First-principles data

Ta₂CuC (R3̄m, no. 166) by r2SCAN -> volume 13.7 Å³/atom
Ba₃Y₂O₆ (I4/mmm, no. 139) by r2SCAN, of the electrons alone, at long wavelengths -> birefringence 0.067, refractive index 1.965
tribarium diantimonide(111) slab (Fddd, no. 70) by r2SCAN -> surface energy 0.42 J/m2
AlB2-type HfB2 (P6/mmm) by r2SCAN+rVV10 -> density 11.27 g/cm³, energy above competing phases -276 meV/atom, cohesive energy 7.53 eV/atom, states at Fermi level 0.09 per eV per atom; vs measured: density = 11.2 g/cm³ (ceramic, bulk density), cohesive energy = 7.14 eV per atom (derived from formation enthalpy at 298 K)
CsPrMgS₃(010) slab (Cmcm, no. 63) by r2SCAN+rVV10 -> surface energy 0.31 J/m2
YNiBeB (Cmcm, no. 63) by r2SCAN -> volume 12.9 Å³/atom
Ti3N5 (I4/m) by r2SCAN -> net moment 0.00 μB/atom
Ti₇WN₈ (Fm3̄m, no. 225) by PBEsol -> volume 9.4 Å³/atom